Crystal; Symmetry; Theory; Remark; Formation energy [eV atom⁻¹]; experiment
NbP; #109; PBE; doubtful: it includes the strain energy of another functional's geometry; -1.04; -
SrAlP; P4/nmm; r2SCAN; -; -0.75; -
Ta2NbC3; P3; SevenNet-l3i5 (machine-learned potential); -; -0.11; -
Mn3C; Pnma; r2SCAN; -; 0.22; formation enthalpy = -3.6 kcal/mol (298 K)